DFT results

Task: estimate the PBEsol+D3(BJ) result for Sr3SiN3 (space group R-3).
Answer: hole mass (harmonic mean over directions) 0.579 m_e

Q: What does HSEsol give for Pu4SeS3 (space group No. 221) (+2.4% biaxial strain in the (001) plane)?
A: The net magnetic moment is 2.95 μB per atom.

Task: estimate the vdW-DF-cx result for NaSeO2F (space group No. 11).
Answer: mean electron effective mass 2.12 electron masses

Task: estimate the PBEsol result for Sr2RuAgZn6 (space group No. 12).
Answer: volume 21.6 Å³ per atom

Q: What does r2SCAN give for AlSr2NbO6 (space group No. 123) (P4/mmm order with 67% unlike pairs)?
A: The formation energy is -3.30 eV per atom.

Task: estimate the PBEsol result for PbSnO2Br2 (space group No. 99).
Answer: density of states within about 0.2 eV of the Fermi level 0.476 states/eV per atom

Task: estimate the AM05 result for Y6As2SbBi3 (space group C2/m).
Answer: density of states within about 0.4 eV of the Fermi level 0.178 states/eV per atom

Task: estimate the HISS result for TaPt2Al5 (space group No. 139).
Answer: density of states within about 0.2 eV of the Fermi level 0.270 states/eV per atom

Task: estimate the r2SCAN result for Mg3Pd4Al (space group I4/mmm).
Answer: formation energy -0.78 eV per atom

Q: What does r2SCAN give for Rh5Mn (space group No. 164)?
A: The calculated band gap is 0.00 eV.

Task: estimate the PBEsol result for V3Cr3Ge2 (space group No. 155) (remark: without LO-TO splitting).
Answer: highest zone-center phonon frequency 322 cm⁻¹

Task: estimate the LDA result for NiCu3Ru5 (space group No. 44) (+1% biaxial strain in the (001) plane).
Answer: density of states within about 0.2 eV of the Fermi level 0.971 states/eV per atom

Q: What does rVV10 give for C14H10P4 (space group P-1)?
A: The hole mass (harmonic mean over directions) is 1.663 m_e, the shear modulus (Hill average) is 3.80 GPa, the Young's modulus (Hill average) is 10.39 GPa and the Poisson's ratio (Hill average) is 0.368.

Task: estimate the SOGGA result for Cu4Rh2NiAl7 (space group No. 12) (on the lattice of Ru4Rh2NiAl7).
Answer: density of states within about 0.4 eV of the Fermi level 0.295 states/eV per atom

Task: estimate the HSEsol result for Pt2Ni3Pb4 (space group P3m1) (at 9 GPa).
Answer: density of states within about 0.2 eV of the Fermi level 0.335 states/eV per atom

Task: estimate the PBEsol result for Ni2Pd4Cu3Al3 (space group No. 156) (on the lattice of Ni2Pd4Cu3Sn3).
Answer: density of states within about 0.4 eV of the Fermi level 0.606 states/eV per atom

Q: What does PBEsol give for Ta4Fe2NiPtSn4 (space group No. 82)?
A: The mean electron effective mass is 0.80 electron masses.

Q: What does PET-OMat-S (machine-learned potential) give for PdAlSn (space group No. 160)?
A: The volume is 19.1 Å³ per atom.

Task: estimate the HSE06+BSE result for CaZnSiGeN4 (space group I-4) (-1% biaxial strain in the (001) plane).
Answer: refractive index at 589 nm with excitons 2.335

Task: estimate the r2SCAN result for LuTaS4 (space group No. 13).
Answer: mean distance from the S site to its first shell of neighbours 2.396 Å

Q: What does LDA give for AuAl (space group No. 11) (remark: doubtful: it includes the strain energy of another functional's geometry)?
A: The formation energy is -0.45 eV per atom.
In experiments on AuAl (β), the formation enthalpy is -77.4 kJ/mol.

Q: What does PBEsol give for Be2HgZn2Se5 (space group No. 160) (-1.5% uniaxial strain along [11-20])?
A: The mean electron effective mass is 0.11 electron masses.

Task: estimate the PET-OMat-S (machine-learned potential) result for Sc5AsBi4 (space group No. 71).
Answer: lowest optical phonon at the zone centre (negative if imaginary) 39.57 cm⁻¹

Task: estimate the SevenNet-l3i5 (machine-learned potential) result for Na2Ta2Se3S (space group P3m1) (-2% biaxial strain in the (0001) plane).
Answer: volume 19.6 Å³ per atom

Task: estimate the r2SCAN result for La2MnAlO6 (space group No. 123).
Answer: density 6.656 g/cm³, mean distance to the nearest neighbour 2.055 Å, lattice constant a 5.450 Å, lattice constant c 3.828 Å and mean distance from the Mn site to its 6 nearest neighbours 1.957 Å

Task: estimate the WC result for Hf3ZrC2 (space group No. 6) (-2% uniaxial strain along [010]).
Answer: density of states within about 0.2 eV of the Fermi level 0.508 states/eV per atom

Q: What does MACE-MPA-0 (machine-learned potential) give for stannite Cu2MnSnS4 (space group No. 121) (+1% uniaxial strain along [001])?
A: The volume is 20.6 Å³ per atom.

Task: estimate the rev-vdW-DF2 result for Li2MgZnN2 (space group R3m).
Answer: hole mass (harmonic mean over directions) 0.451 m_e

Q: What does BEEF-vdW give for Mg2Ga2S5 (space group No. 164) (-2% biaxial strain in the (0001) plane)?
A: The volume is 20.5 Å³ per atom.

Q: What does r2SCAN give for PtRuNiSi3 (space group No. 6)?
A: The density of states within about 0.4 eV of the Fermi level is 0.270 states/eV per atom.

Q: What does rev-vdW-DF2 give for trigonal Ge2Sb2Te5 (+1.5% shear strain between [1-100] and [0001])?
A: The energy relative to the unstrained cell is 0.691 meV/atom and the shear stress is 0.482 GPa.

Q: What does mBEEF give for LiHg2InSe2S2 (space group P-4) (+2% biaxial strain in the (001) plane, other dimensions held)?
A: The mean electron effective mass is 0.15 electron masses.